BaPd$_{3}$Hf$_{4}$O$_{12}$ in #204, (100) surface
functional: r²SCAN+rVV10
remark: may be polar
γ$_{surf}$: 1.36 J m⁻²

stannite-type CuZn$_{2}$GaS$_{4}$
functional: r2SCAN
ε$_{∞}$ (r2SCAN): 6.29

Cu2GaAlTe4 in I-4
functional: r²SCAN+rVV10
aa component of the lattice thermal conductivity tensor at 300 K (BTE with r2SCAN force constants): 12.19 W m-1 K-1
BTE-calculated b-direction phonon thermal conductivity κ$_{ph}$ at 300 K in r2SCAN: 12.19 W m-1 K-1
c-axis lattice thermal conductivity at 300 K from the Boltzmann transport equation with r2SCAN: 12.00 W m-1 K-1
phonon mean free path at 50% cumulative lattice thermal conductivity at 300 K (BTE, r2SCAN): 272.1 nm
mean κ$_{lat}$ at 300 K with no phonon–isotope scattering (r2SCAN phonon BTE): 12.38 W m-1 K-1
τ$_{4ph}$⁻¹/τ$_{tot}$⁻¹ for heat-carrying modes (r2SCAN-BTE, T = 300 K): 16.3 %

AgCuRh2O4 in R-3m
functional: r²SCAN+U
average volume per atom: 12.2 Å³ per atom